Q: What does r2SCAN meta-GGA give for GdLaPt4 (space group F-43m, cubic)?
A: The net spin moment is 1.18 μB per atom.

Task: estimate the DFT (PBEsol) result for Cs2TiF6 (space group P-3m1, trigonal) (under biaxial strain of +0.75% in the (0001) plane).
Answer: E_strain 0.311 meV/atom and mean in-plane stress (negative in compression) 0.377 GPa

Task: estimate the HSE06@PBE result for Sr2ZrHfO6 (space group Amm2) (at 2 GPa).
Answer: computed direct gap Eg,dir 5.741 eV

Task: estimate the DFT (PBEsol) result for Tl2Cu2SnS4 (space group Ibam, orthorhombic) (under biaxial strain of +2.4% in the (100) plane).
Answer: longest S–X distance (X = first-shell neighbor) 2.465 Å and out-of-plane strain normal to (100) -2.675 %

In the lab, unstrained AgI (phase not stated) shows a density of 5.68 g/cm³ (298 K).
Task: estimate the DFT (PBEsol) result for NaCl-type AgI (under biaxial strain of +1.6% in the (001) plane).
Answer: ρ 7.147 g/cm³, mean distance to the closest neighbouring atom 2.951 Å, shortest I nearest-neighbour distance 2.951 Å, longest I–X distance (X = first-shell neighbor) 3.040 Å and out-of-plane strain normal to (001) -1.387 %

In the lab, unstrained CdS (sphalerite, F-43m) shows a band gap of 2.42 eV (298 K).
Q: What does HSE06 hybrid DFT give for CdS (space group P6_3mc, hexagonal) ((10-10) in-plane biaxial strain of +1%, no out-of-plane cell relaxation)?
A: The computed direct gap Eg,dir is 2.029 eV.

Task: estimate the DFT (PBEsol) result for GeSiO4 (space group P-42_1m, tetragonal).
Answer: lattice constant a 4.305 Å, c 5.581 Å, ρ 5.289 g/cm³, mean distance to the closest neighbouring atom 1.795 Å, shortest Ge nearest-neighbour distance 1.877 Å and longest Ge–X distance (X = first-shell neighbor) 1.891 Å

Q: What does RPBE give for MgSnPbBr6 (space group P312, trigonal) (P = 8 GPa)?
A: The computed direct gap Eg,dir is 1.700 eV.

Q: What does DFT-LDA give for LiCuH2 (space group R-3m, rhombohedral) (R-3m symmetry prior to optimization) (remark: doubtful: it includes the strain energy of another functional's geometry)?
A: The energy difference ΔE with respect to the P4/mmm phase is 50.86 meV/atom.

Task: estimate the DFT (PBEsol) result for GaAlN2 (space group P3m1, trigonal) ((10-10) in-plane biaxial strain of +1.5%, no out-of-plane cell relaxation).
Answer: E_strain 6.814 meV/atom and mean in-plane stress (negative in compression) 6.602 GPa

Task: estimate the DFT (PBEsol) result for VMoSiN (space group R3m, rhombohedral) (P = 1.5 GPa).
Answer: density of states within about 0.2 eV of the Fermi energy 0.684 states/eV per atom and Fermi-surface average of vF 3.211 10⁵ m/s

Task: estimate the GFN1-xTB (tight binding) result for ZrMoS4 (space group P-6m2, hexagonal) (under biaxial strain of -2.4% in the (0001) plane) (remark: doubtful: it relaxed to a cell whose proportions differ from the given one's by over 8%).
Answer: computed direct gap Eg,dir 0.792 eV